- GaAl4As5 (space group I-4m2): DFT-r2SCAN cell parameter a 4.015 Å, unit-cell parameter c 28.36 Å, calculated density 4.011 g/cc, average nearest-neighbour interatomic distance 2.457 Å
- PbSiO3 (space group Pm-3m): LC-ωPBE calculated smallest direct gap 8.935 eV
- MgZn2Ga2O6 (space group R3m): r2SCAN+D3(BJ) mean electronic dielectric constant ε∞ 3.784, long-wavelength index of refraction (isotropic average) 1.945, optical birefringence (extraordinary minus ordinary) -0.020
- LaCoH6 (space group R-3m): PET-OMat-S (machine-learned potential) heat of formation -0.42 eV per atom